| compound | symmetry | case | functional | remark | result |
|---|---|---|---|---|---|
| amorphous TiO<sub>2</sub> surface bearing 4.1 OH groups per nm² | - | reaction [C4H9S]* + MoO2Cl2 → Cl* + [C4H9S]MoO2Cl at a full inhibitor layer of butanethiol (bound by BuSH + OH* → C4H9S* + H2O; 2.7 per nm²), lateral cell area: 1.46 nm² | rev-vdW-DF2//r²SCAN+rVV10 | not checked against measurements; one patch of a glass that a learned potential made | reaction energy (from the separated reactants to the separated products) 0.05 eV |
| gaseous Si(NMe2)(OMe)2 | - | name: (dimethylamido)dimethoxosilicon | ωB97M-V//ωB97X-D3(BJ) | - | Si 3p share of the extra electron's orbital in the relaxed anion 41 %; Si 3s share of the extra electron's orbital in the relaxed anion 27 %; O 2p share of the extra electron's orbital in the relaxed anion 17 %; C 2p share of the extra electron's orbital in the relaxed anion 4 %; root-mean-square radius of the extra electron's orbital in the relaxed anion 1.8 Å |
| cristobalite-like GeSe2 | I-42d | interstitial P | DD-RSH-CAM | a lower state may be missing; this method missed its lab check on levels | zero phonon line (electron capture at charge 0) 1.54 eV; relaxation energy (electron capture at charge 0) 0.71 eV; mean phonon energy (electron capture at charge 0) 12 meV; lower bound on the Huang Rhys factor (electron capture at charge 0) 59.2; classical barrier to nonradiative capture (electron capture at charge 0) 0.24 eV; emission peak if radiative (electron capture at charge 0) 0.82 eV |
| gas-phase reaction [La(NMe2)3]2 → 2 La(NMe2)3 | - | - | ωB97M-V//PBE0-D3(BJ) | not checked against measurements | dissociation enthalpy at 298 K 206.6 kJ/mol; Gibbs energy of reaction at 298 K and 1 bar 149 kJ/mol; Gibbs energy of reaction at 500 K and 1 bar 107 kJ/mol; Gibbs energy of reaction at 700 K and 1 bar 66 kJ/mol |
| cubic carbon (C) | Fd-3m | sheared along [110] on (001), cell otherwise free to relax | RPBE | not checked against measurements; in r2SCAN an instability sets in before the peak | engineering shear strain at the peak stress 21 % |
| reduced-density amorphous InGaZnO<sub>4</sub> (ρ = 5.53 g cm⁻³) | - | In atom (neighbours O at 2.09, 2.12, 2.22 and 2.32 Å; H at 2.13 Å; nearest metal Zn at 3.00 Å; 2.13 Å from the defect) with the most spin in its sphere at an O vacancy holding one H (charge 0; as H on metal; the missing O was bonded to 1 In and 2 Ga; nearest metals Ga at 1.7 Å, In at 2.3 Å, Ga at 2.5 Å, Ga at 3.5 Å and Zn at 3.6 Å) | LAK on r²SCAN geometries | not checked against measurements; a learned potential made the glass; it may ionize in a larger cell; the isotropic part lacks core polarization; this form is never the stable one in HSE06 | isotropic ¹¹⁵In hyperfine coupling 3359 MHz; principal ¹¹⁵In hyperfine value (smallest in size) 3288 MHz; principal ¹¹⁵In hyperfine value (middle in size) 3291 MHz; principal ¹¹⁵In hyperfine value (largest in size) 3498 MHz |
| amorphous InGaZn<sub>4</sub>O<sub>7</sub> with an amorphous Al<sub>2</sub>O<sub>3</sub> overlayer | - | added N atom (bonded to 1 H at 1.00 Å, 1 Ga at 1.88 Å, 1 Al at 1.90 Å and 1 Zn at 1.95 Å; 0.4 Å into the amorphous Al2O3 from the interface) at an O vacancy with added NH (charge 0; at the interface) in a stack | r²SCAN ΔSCF on HSE06 geometries | atoms' shifts narrowly missed their lab check; one small model of the interface; includes a wider rearrangement of the stack; atoms move off their sites | core-level N 1s binding energy (from the valence band maximum of amorphous InGaZn4O7, calibrated to one measured line) 395.69 eV |
| amorphous Al2O3 | - | one Kr atom, at one cell's lowest site, centred 0.66 Å from the nearest atom of the undisturbed glass, closest contact Kr to O 2.94 Å | r²SCAN+rVV10 | not checked against measurements; a learned potential made the glass; bonds of the glass change | solution energy (from the free gas, negative if bound) 2.35 eV; zero-point correction to the solution energy 0.02 eV |
| the gas-phase dissociative ionization e⁻ + SH(NEtMe) → SH⁺ + NEtMe + 2 e⁻ | - | - | B2GP-PLYP-D3(BJ)//ωB97X-D3(BJ) | not checked against measurements | thermochemical threshold energy at 0 K 12.72 eV |
| amorphous Si3N4 with 4.3 NH2 and 4.3 NH per nm² versus amorphous SiO2 with 4.1 OH per nm² | - | initial uptake of HfCl4 after the inhibitor trimethoxy(propyl)silane (100 Pa; a layer with a one-molecule gap in each cell wherever it stays), precursor at 10 Pa | transition-state theory on rev-vdW-DF2//r²SCAN+rVV10 (no better than guessing on published processes) | this method missed its lab check on sticking probabilities; first steps on ideal surfaces, not a film's selectivity; one patch of a glass that a learned potential made; the slab has a lower form; this approach missed its lab check on selectivity; uptake on Si3N4 may be too high | log10 of the uptake rate on Si3N4 over that on SiO2 (150 °C) 0.1; log10 of the uptake rate on Si3N4 over that on SiO2 (250 °C) 0.4; log10 of the uptake rate on Si3N4 over that on SiO2 (350 °C) 1.0 |
| the gas-phase dissociative ionization e⁻ + SiH3(dmae) → SiH2(dmae)⁺ + H + 2 e⁻ | - | dmae: 2-dimethylaminoethoxo | r²SCAN-D4//ωB97X-D3(BJ) | not checked against measurements | thermochemical threshold energy at 0 K 8.21 eV |
| SiH<sub>2</sub>Cl* on Si-terminated NiSi<sub>2</sub>(111) | - | - | r²SCAN+rVV10//rev-vdW-DF2 | the same calculation in rev-vdW-DF2 missed its lab check | formation energy (against SiH4(g), HCl(g) and H2(g)) -1.64 eV |
| isolated system of one neutral hydrogen atom and one neutral yttrium atom | - | lowest state found, head-on (180° c.m. scattering), c.m. energies | scalar-relativistic r²SCAN | not checked against measurements | distance of closest approach (at 1000 eV) 0.1792 Å; distance of closest approach (at 3000 eV) 0.0947 Å |
| wurtzite Al0.67Sc0.33N with Ga on 16.7% of the cation sites | - | (0001) film at -1% biaxial strain, one quasi-random Al24Sc16Ga8N48 cell, single domain | LDA | the same calculation in r2SCAN+rVV10 missed its lab check | piezoelectric constant d33,f of a clamped film (along its normal) 9.55 pm/V |
| Rh4 cluster on Cu(111) | - | lowest-energy structure found, unreacted with the surface | r²SCAN+rVV10 in VASP | this method missed its lab check | binding energy per atom against free atoms (positive if bound) 4.47 eV |
| Pca2_1 Hf<sub>0.5</sub>Zr<sub>0.5</sub>O<sub>2</sub>:Mo with 12.5% Mo and 6.25% charge-compensating vacancies, both on the cation sublattice | - | zero external stress, one Zr<sub>14</sub>Hf<sub>12</sub>Mo<sub>4</sub>O<sub>64</sub> SQS supercell, one domain, index 1 for the long axis and 3 for the polar axis, pointing along P relative to fluorite | r²SCAN+rVV10 | not checked against measurements | elastic constant C44 59 GPa; elastic constant C55 26 GPa; elastic constant C66 73 GPa |
| H diffusion into the Al/Sc-terminated Al<sub>3</sub>Sc(111) surface | - | 1.1 × 10¹⁴ H atoms/cm², migration from the most favorable site no deeper than 2.15 Å to the most favorable one 2.15–4.3 Å deep | BEEF-vdW on rescaled rev-vdW-DF2 geometries | not checked against measurements | overall barrier (without zero-point energy) 0.35 eV |
| reaction star-C4* → CCC* + C* on Ru/Si-terminated CsCl-type RuSi(110) | - | star-C4: three bare carbon atoms around a fourth | optB88-vdW//rev-vdW-DF2 | not checked against measurements | reaction energy (each species adsorbed separately) 0.04 eV |
| monoclinic hafnium dioxide (HfO<sub>2</sub>) | P2<sub>1</sub>/c | baddeleyite form with β = 100° and a < b < c, compressive strain applied along [010], remaining strain components free to relax | r2SCAN | - | distance between the Hf-O neighbours that the load stretches most (at 0% compressive strain) 2.239 Å; distance between the Hf-O neighbours that the load stretches most (at 0.8% compressive strain) 2.246 Å; distance between the Hf-O neighbours that the load stretches most (at 2% compressive strain) 2.256 Å; distance between the Hf-O neighbours that the load stretches most (at 4% compressive strain) 2.270 Å; distance between the Hf-O neighbours that the load stretches most (at 6% compressive strain) 2.280 Å; distance between the Hf-O neighbours that the load stretches most (at 8% compressive strain) 2.296 Å |
| O abstraction from HCOOH* to give CHOH* and O* on Ru(0001) bearing 1.3 PhEt per nm² | - | 1.59 nm² cell, PhEt: ethylbenzene | RPBE//rev-vdW-DF2 | the clean surface's cell may differ in width | energy of the transition state less that on the clean surface, both relative to the gas 0.23 eV |
| gaseous NbCl4 | - | - | ωB97M-V//PBE0-D3(BJ) | - | ground-state spin multiplicity 2 |
| Si<sub>2</sub>H<sub>6</sub>* dissociation to 2 SiH<sub>3</sub>* on the Mo(110) surface covered with 2.9 (CH<sub>3</sub>)<sub>3</sub>CN per nm² | - | simulation cell of 1.75 nm² in the surface plane | r²SCAN+rVV10//rev-vdW-DF2 | not checked against measurements; it may split as it lands; an adsorbed state may be short-lived | reaction energy (each species adsorbed separately) -4.31 eV |
| O atom loss from gaseous NbO(OH)3 to form Nb(OH)3 | - | - | r²SCAN-D4//ωB97X-D3(BJ) | not checked against measurements; a ground state's spin is unsure | bond dissociation energy at 0 K 8.26 eV |
| the reaction Ir(CH2CHCHCH2)(Cp)* → Ir(cyclo[CCHCHCHCH])(CH2CHCHCH2)* + H* on Ir(111) | - | - | r²SCAN+rVV10//rev-vdW-DF2 | the same calculation in rev-vdW-DF2 missed its lab check | activation barrier from the adsorbed reactant 0.37 eV; energy of the transition state relative to the gas-phase reactant -0.97 eV |